First-principles data

Formula, Symmetry, Theory, Remark, net magnetization [μ_B/atom]
rhombohedral Li7SbS6, R3, r2SCAN, -, 0.00
trigonal SnBiSbO6, P312, r2SCAN, -, 0.00
rhombohedral YRbS2, R-3m, r2SCAN, -, 0.00
CaCd3, P63/mmc, r2SCAN, -, 0.00
η-Ti3N2, -, r2SCAN+rVV10, -, 0.00
cubic GaZnAu, F-43m, r2SCAN, -, 0.00
tetragonal HgLi2Na5, P4/mmm, r2SCAN, -, 0.00
tetragonal InBa2O3Br, P4/nmm, r2SCAN, -, 0.00
hexagonal RhMgLi, P-6m2, optB88-vdW, -, 0.00
orthorhombic GaAu, Pnma, r2SCAN, -, 0.00
rocksalt MnTe, -, r2SCAN+rVV10, -, 0.00
triclinic Hg2MoO4·H2O, P1, r2SCAN, -, 0.00
trigonal PtBaC3, P-3m1, r2SCAN, -, 0.00
hexagonal Sn2Rh3Ge, P-62m, r2SCAN, -, 0.00
HgSbS2Br, C2/m, HSE06+D3, -, 0.00
tetragonal Rh2Gd3B2N3, I4/mmm, r2SCAN, the magnetic order is undecided, 0.00
monoclinic Cs4Ge2BrCl7, Cm, r2SCAN+rVV10, -, 0.00
tetragonal BiLiOBr2, P4/nmm, rev-vdW-DF2, -, 0.00
tetragonal BiPb2NaS4, P4/nmm, r2SCAN+rVV10, -, 0.00
TlInSn2S4, C2/m, r2SCAN+rVV10, -, 0.00
tetragonal TlRbBr4, I41/a, r2SCAN, -, 0.00
ZnInAsTe, Pmn21, r2SCAN+rVV10, -, 0.00
tetragonal Mn2BaP2, I4/mmm, r2SCAN, -, 0.00
rhombohedral Ba2NCl, R-3m, r2SCAN+rVV10, -, 0.00